First-principles data

chromium trichloride, 2D slab, same cell size and shape as CrBr3 / DFT (r2SCAN) / ionization energy 7.68 eV
GeSb2Te4, sheet / DFT (r2SCAN) / ionization energy 5.01 eV
AsSbSeTe2, 2D slab / DFT (PBE) / ionization energy 4.95 eV
molybdenum disulphide, 2D slab, under an in-plane biaxial strain of +4% / DFT (PBE) / ionization energy 5.68 eV
ordered W0.5Mo0.5Se2, 2D slab / DFT (PBE) / ionization energy 5.24 eV
CdSn3O4, 2D slab, uniaxially strained in-plane by +1%, normal to a shortest lattice vector / DFT (LDA) (remark: doubtful) / ionization energy 4.50 eV
ordered W0.5Mo0.5O3, 2D slab, under an in-plane biaxial strain of -2% / DFT (r2SCAN) (remark: doubtful) / ionization energy 9.07 eV
MnBiSbSe4, 2D slab / DFT (PBE) / ionization energy 5.05 eV
molybdenum trichloride, 2D slab, under an in-plane biaxial strain of +2.4% / HSE06@PBE (remark: doubtful) / ionization energy 5.43 eV
SnS2, sheet, on the lattice of PtS2 / rev-vdW-DF2 / ionization energy 6.52 eV
Sn3PbS2Se2, 2D slab, under an in-plane biaxial strain of +4.5% / DFT (PBE) (remark: doubtful) / ionization energy 4.77 eV
GeBiSbTe4, 2D slab / DFT (PBE) (remark: doubtful) / ionization energy 4.62 eV